First-principles data

A Ga atom (neighbours O at 1.79, 1.83 and 1.89 Å; H at 1.58 Å; nearest metal Zn at 2.90 Å; 1.58 Å from the defect) at interstitial H (charge -1; as H on metal; nearest metals Ga at 1.6 Å, Zn at 2.0 Å, Ga at 2.7 Å, Ga at 2.8 Å and Zn at 3.0 Å) in amorphous InGaZnO4 (cooled at 3 K/ps) was studied in LAK on r2SCAN geometries (remark: such values missed their lab check; a learned potential made the glass; usually not the lowest form at this charge), where its nuclear quadrupole coupling constant C_Q of ⁷¹Ga equals 20.9 MHz and its EFG asymmetry parameter η equals 0.88.
A Ga atom (with a share of the trapped electrons; neighbours O at 1.90, 1.92 and 1.95 Å; nearest metal Ga at 2.51 Å; 1.22 Å from the defect) at an O vacancy (charge 0; the missing O was bonded to 3 Ga; nearest metals Ga at 1.2 Å, Ga at 1.9 Å, Ga at 2.5 Å, Ga at 3.3 Å and Ga at 3.4 Å) in Ga2O3 in the amorphous phase was studied in r2SCAN (remark: such values missed their lab check; a learned potential made the glass; includes a lasting rearrangement of the glass), where its nuclear quadrupole coupling constant C_Q of ⁷¹Ga equals -19.5 MHz and its EFG asymmetry parameter η equals 0.71.
A Ga atom (bonded to 4 O; 2.87 Å from the defect) at an O vacancy holding one H (charge +1; as H on metal; the missing O was bonded to 3 In and 1 Ga; nearest metals In at 2.1 Å, Ga at 2.1 Å, In at 2.4 Å, In at 2.6 Å and In at 3.3 Å) in amorphous In-Ga oxide (In:Ga = 2:1) was studied in LAK on r2SCAN geometries (remark: such values missed their lab check; a learned potential made the glass), where its nuclear quadrupole coupling constant C_Q of ⁷¹Ga equals 16.6 MHz.
Within r2SCAN, a Ga atom (bonded to 4 O; 2.39 Å from the defect) at interstitial H (charge +1; as a hydroxyl; nearest metals Ga at 2.4 Å, Zn at 2.5 Å, Zn at 2.8 Å, Zn at 2.9 Å and Zn at 2.9 Å) in amorphous indium gallium zinc oxide with an atomic ratio of In:Ga:Zn = 1:3:2 (remark: such values missed their lab check; a learned potential made the glass) is found to have a nuclear quadrupole coupling constant C_Q of ⁷¹Ga of 9.0 MHz and an EFG asymmetry parameter η of 0.49.